Simulation summary

According to DFT-r2SCAN, monoclinic NiPtCu<sub>2</sub> intermetallic (C2/m) has a Pt-site V<sub>zz</sub> of 6.03 ×10²¹ V/m² and a η of the EFG at Pt of 0.87. At the DFT-r2SCAN level, GaAl3N4 (P-43m) (remark: signs depend on the cell's orientation) shows an electronic EO coefficient r<sub>41</sub>^el of -0.24 pm/V. According to DFT-HSE06, CaAlTeO6 (P-31c) has a largest unsigned sphere-projected magnetic moment among oxygen sites of 0.38 μ_B. At the r2SCAN+U shifted to the HSE06 gap level, NH5VSe2O7 (P21/m) shows an optical absorption edge at 10 μm⁻¹ (direct transitions only) of 5.72 eV. At the DFT-r2SCAN level, triclinic CsPt(SO<sub>4</sub>)<sub>2</sub> (P-1) (for T = 300 K) shows an anharmonic phonon linewidth as a percentage of phonon frequency (weighted by heat capacity) of 2.5. At the r2SCAN with HSE06 band edges level, a Ta atom occupying a Hf lattice site (Ta<sub>Hf</sub>) in orthorhombic rubidium hafnium fluoride (RbHfF<sub>5</sub>) (Cmce) shows a (0/−1) charge transition level above the VBM of 8.38 eV and a (0/−1) charge transition level below the CBM of 0.73 eV. According to DFT-r2SCAN, the 197Au Mössbauer spectrum of tetragonal Pd<sub>2</sub>AuBi<sub>2</sub> intermetallic (P4/mbm) has a quadrupole splitting (QS) at the Au site of 1.99 mm/s, an Au-site V<sub>zz</sub> of 18.8 ×10²¹ V/m² and a η of the EFG at Au of 0.00. According to r2SCAN with HSE06 band edges, Cl on O's site in TiSn2O4 (P42/mbc) (site 8h at 0.1 0.62 0, in the growth that favours it most) (remark: further charges may be stable) has an E<sub>form</sub> (E<sub>F</sub> at midgap) of 1.10 eV. At the r2SCAN+SOC level, holes in orthorhombic GeS2 (Fdd2) (remark: The holes are so heavy that they may hop rather than move in bands, which the calculation assumes) shows a S at carrier concentration 1e+18 cm⁻³ and T = 300 K of 753 μV/K, a S at carrier concentration 1e+19 cm⁻³ and T = 300 K of 554 μV/K, a S at carrier concentration 1e+20 cm⁻³ and T = 300 K of 357 μV/K and a S at carrier concentration 1e+21 cm⁻³ and T = 300 K of 168 μV/K. According to DFT-r2SCAN, tetragonal MoFe<sub>3</sub>Ir<sub>12</sub> intermetallic (P4/mmm) has a Mo-site V<sub>zz</sub> of -0.23 ×10²¹ V/m², a η of the EFG at Mo of 0.75, a Mo quadrupolar coupling constant C<sub>Q</sub> (absolute value) of 0.124 MHz and a highest ν<sub>NQR</sub>(Mo) of 0.034 MHz. According to DFT-r2SCAN, the 197Au Mössbauer spectrum of tetragonal Mg<sub>2</sub>AgAu<sub>2</sub> intermetallic (P4/mbm) has a quadrupole splitting (QS) at the Au site of 1.26 mm/s, an Au-site V<sub>zz</sub> of 10.7 ×10²¹ V/m² and a η of the EFG at Au of 0.84. According to r2SCAN+U+rVV10, monoclinic sodium lithium cobalt chloride (NaLiCoCl<sub>4</sub>) (C2) has a total magnetic moment per atom of 0.00 Bohr magnetons per atom.